compound & symmetry & case & functional & remark & electron affinity χ [eV] \\
\hline
NaNbS2 & #194 & (0001) slab, terminated by a half-occupied layer of Na over S, from the bulk band edges & hybrid DFT (HSE06) & The ionisation energy lies outside the usual range, so it may be wrong & 0.60 \\
Ba2ErCl7 & #14 & (010) slab, terminated by Cl over Ba, from the bulk band edges & hybrid DFT (HSE06) & 4f levels left out & 1.46 \\
Ba4Hf3TiO12 & #38 & (100) slab, terminated by HfO2 over BaO, HfO2, BaO and HfO2, from the bulk band edges & hybrid DFT (HSE06) & - & 1.95 \\
BaZr4(PO4)6 & R-3 & (01-12) surface, ending in P over O, from the bulk band edges & hybrid DFT (HSE06) & - & 1.75 \\
Y2O2(CN2) & P-3m1 & (01-11) surface, ending in O over N, from the bulk band edges & DFT (r2SCAN) & - & 1.49 \\
C2H3KS3 & #14 & (101) slab, terminated by H over H (out of CH), CH (out of KCHS), S, S, KS (out of KCHS), C (out of CH) and H, from the bulk band edges & r2SCAN+rVV10 & - & 2.78 \\
Ca3InN3 & #63 & (001) slab, terminated by Ca3InN3 over Ca3InN3, from the bulk band edges & DFT (r2SCAN) & - & 3.13 \\
VO3 & C2/m & (001) surface, ending in 2 O over 2 V, from the bulk band edges & r2SCAN+rVV10 & - & 7.16 \\
GaCrTaO6 & #102 & (100) slab, terminated by 3 O over GaCrTa, from the bulk band edges & hybrid DFT (HSE06) & - & 5.67 \\
Ag2CuVTe4 & #111 & (001) slab, terminated by a half-occupied layer of Cu over 2 Te, from the bulk band edges & r2SCAN+rVV10 & - & 3.84 \\
In2GeSe & I-42d & (101) surface, ending in half a plane of In over Ge, from the bulk band edges & hybrid DFT (HSE06) & - & 4.35 \\
C6H12N2O6P2Zn2 & P21/c & (001) surface, ending in Zn over O, from the bulk band edges & hybrid DFT (HSE06) & - & 1.11 \\
Gd2Mo2O7 & #88 & (100) slab, terminated by a half-occupied layer of O over a half-occupied layer of GdMo, a half-occupied layer of O and GdMoO3, from the bulk band edges & r2SCAN+U & - & 3.29 \\
Mg3ZnO4 & #65 & (010) slab, terminated by MgZnO2 over Mg2O2, from the bulk band edges & hybrid DFT (HSE06) & - & 0.91 \\
BaCaV2O7 & #62 & (101) slab, terminated by a half-occupied layer of O over O, VO, O, BaVO2, a half-occupied layer of O and O, from the bulk band edges & hybrid DFT (HSE06) & - & 4.39 \\
Sr2Ta2O7 & #63 & (100) slab, terminated by Sr2Ta2O7 over Sr2Ta2O7, from the bulk band edges & DFT (r2SCAN) & - & 1.98 \\
Sn3GeO5 & #4 & (001) slab, terminated by a half-occupied layer of Sn over Sn, from the bulk band edges & DFT (r2SCAN) & - & 2.85 \\
Rb3Tm2Cu4Br13 & #201 & (100) slab, terminated by Br (out of Rb3Br5) over 2 Cu, from the bulk band edges & hybrid DFT (HSE06) & 4f levels left out & 2.94 \\
Cs2KVF6 & #166 & (10-11) slab, terminated by a half-occupied layer of K over Cs, from the bulk band edges & r2SCAN+U & - & 0.94 \\
Cu2Al2Se3S & #5 & (001) slab, terminated by Se over Al, from the bulk band edges & hybrid DFT (HSE06) & - & 3.60 \\
ZrP2Se6 & #146 & (0001) slab, terminated by 3 Se over P, from the bulk band edges & r2SCAN+rVV10 & - & 4.53 \\
Ag2AsPSe4 & P1 & (1-10) surface, ending in Se over As, Se and Ag, from the bulk band edges & hybrid DFT (HSE06) & - & 3.73 \\
SrIr2O6 & P-31m & (2-1-14) surface, ending in SrO (out of SrIr2O2) over 2 O, Ir2O (out of SrIr2O2) and 2 O, from the bulk band edges & hybrid DFT (HSE06) & - & 4.24 \\
VSiO3 & #15 & (110) slab, terminated by O over V, from the bulk band edges & r2SCAN+U & - & 1.76 \\
Cs3SbS4·H2O & #14 & (001) slab, terminated by Cs over S, from the bulk band edges & r2SCAN+rVV10 & - & 1.92 \\
Ag7PS6 & #198 & (111) slab, terminated by S (out of Ag3S) over 3 Ag and Ag, from the bulk band edges & DFT (r2SCAN) & - & 4.21 \\
GeO2 & #33 & (100) slab, terminated by O over Ge, O and O, from the bulk band edges & DFT (r2SCAN) & - & 4.03 \\
NaCl-type TbN & - & (311) slab, terminated by a half-occupied layer of Tb over N, from the bulk band edges & DFT (r2SCAN) & 4f levels left out & 2.14 \\
Zr2SeS3 & C2/m & (40-1) surface, ending in Se over S, Zr and S, from the bulk band edges & hybrid DFT (HSE06) & - & 5.16 \\
AlZrSbO6 & P42nm & (111) surface, ending in AlO2 over O and Zr, from the bulk band edges & DFT (r2SCAN) & - & 4.26 \\
AlCrSe3 & Cmc21 & (010) surface, ending in Se over Se and Al, from the bulk band edges & r2SCAN+rVV10 & - & 5.18 \\
orthorhombic PrGaO3 & - & (100) slab, terminated by 2 O over Pr, from the bulk band edges & DFT (r2SCAN) & 4f levels left out & 2.38 \\